Task: estimate the transition-state theory on RPBE//r2SCAN+rVV10 result for the reaction PH3(g) → PH2* + H* (dissociative adsorption) at two atoms of one trimer (bare As and bare As) on (111)B-oriented InAs with a clean 2×2 surface (1.92 nm² surface cell) (remark: r2SCAN+rVV10 missed its lab check on barriers).
Answer: lg(r/s⁻¹) per free surface site, gas → TS, 1 Torr, 400 °C -12.1, lg(r/s⁻¹) per free surface site, gas → TS, 1 Torr, 550 °C -9.1 and lg(r/s⁻¹) per free surface site, gas → TS, 1 Torr, 700 °C -7.1

Q: What does transition-state theory on HSE06-D3(BJ)//r2SCAN+rVV10 give for the reaction O-Mn(iPr-amd)* + H2 → O-MnH* + HiPr-amd (co-reactant's ligand exchange; following O-H* + Mn(iPr-amd)2 → O-Mn(iPr-amd)* + HiPr-amd; the grafted Mn is bonded to one O and one OH of the surface; iPr-amd = N,N'-diisopropylacetamidinato) on hydroxylated α-cristobalite SiO₂(101) with 4.9 single silanols per nm² (1.63 nm² surface cell) (remark: r2SCAN+rVV10 missed its lab check on barriers; a lower path may exist; the products lie above the transition state)?
A: The lg(r/s⁻¹) per free surface site, gas → TS, 1 Torr, 100 °C is -9.3, the lg(r/s⁻¹) per free surface site, gas → TS, 1 Torr, 200 °C is -6.5, the lg(r/s⁻¹) per free surface site, gas → TS, 1 Torr, 300 °C is -4.8 and the lg(r/s⁻¹) per free surface site, gas → TS, 1 Torr, 400 °C is -3.5.